* In-Ga-O in the amorphous phase (In:Ga at. ratio 2:1), In atom (bonded to 6 O; 3.50 Å from the defect) at interstitial H (charge +1; as a hydroxyl; nearest metals In at 2.5 Å, In at 2.5 Å, In at 2.6 Å, In at 2.9 Å and Ga at 3.0 Å): LAK on r²SCAN geometries (remark: such values missed their lab check, which had only other elements; a learned potential made the glass) quadrupole coupling C_Q of ¹¹⁵In -240 MHz
* In-Zn-O in the amorphous phase (In:Zn at. ratio 2:1), In atom (bonded to 6 O; to 5 O without the defect; 3.61 Å from the defect) at an O vacancy (charge 0; the missing O was bonded to 3 In and 1 Zn; nearest metals In at 1.2 Å, In at 2.2 Å, In at 2.4 Å, Zn at 2.6 Å and In at 3.6 Å): r²SCAN (remark: such values missed their lab check, which had only other elements; a learned potential made the glass; it may ionize in a larger cell) quadrupole coupling C_Q of ¹¹⁵In 135 MHz, field-gradient asymmetry η 0.67
* amorphous In-Zn oxide (In:Zn = 5:1), In atom (bonded to 5 O; 2.75 Å from the defect) at interstitial H (charge +1; as a hydroxyl; nearest metals In at 2.6 Å, In at 2.8 Å, In at 2.9 Å, In at 2.9 Å and In at 3.1 Å): HSE06 on r²SCAN geometries (remark: such values missed their lab check, which had only other elements; a learned potential made the glass) quadrupole coupling C_Q of ¹¹⁵In 303 MHz
* amorphous In2O3, In atom (bonded to 5 O and 1 H; to 5 O without the defect; 1.90 Å from the defect) at an O vacancy holding one H (charge +1; as H on metal; the missing O was bonded to 4 In; nearest metals In at 1.9 Å, In at 2.2 Å, In at 2.2 Å, In at 2.7 Å and In at 3.4 Å): LAK on r²SCAN geometries (remark: such values missed their lab check, which had only other elements; a learned potential made the glass) quadrupole coupling C_Q of ¹¹⁵In -168 MHz
* In-Ga-O in the amorphous phase (In:Ga at. ratio 3:1), In atom (bonded to 7 O at 2.11 to 2.64 Å), pristine structure from quench run 7: LAK on r²SCAN geometries (remark: such values missed their lab check, which had only other elements; a learned potential made the glass) quadrupole coupling C_Q of ¹¹⁵In 268 MHz
* In-Ga-O in the amorphous phase (In:Ga at. ratio 1:1), In atom (bonded to 6 O; to 5 O without the defect; 2.85 Å from the defect) at an O vacancy (charge +2; the missing O was bonded to 1 In and 2 Ga; nearest metals In at 2.2 Å, Ga at 2.4 Å, Ga at 2.8 Å, In at 2.9 Å and In at 3.4 Å): r²SCAN (remark: such values missed their lab check, which had only other elements; a learned potential made the glass; includes a lasting rearrangement of the glass) quadrupole coupling C_Q of ¹¹⁵In 292 MHz, field-gradient asymmetry η 0.36
* a-InGaZnO (In:Ga:Zn = 2:1:3), In atom (bonded to 6 O at 2.03 to 2.37 Å), pristine structure from quench run 4: r²SCAN with semicore states (remark: such values missed their lab check, which had only other elements; a learned potential made the glass; the sign means little, as η is near 1) quadrupole coupling C_Q of ¹¹⁵In -349 MHz
* a-InGaZnO (In:Ga:Zn = 3:1:1), In atom (bonded to 5 O at 2.09 to 2.29 Å), pristine structure from quench run 6: LAK on r²SCAN geometries (remark: such values missed their lab check, which had only other elements; a learned potential made the glass) quadrupole coupling C_Q of ¹¹⁵In 273 MHz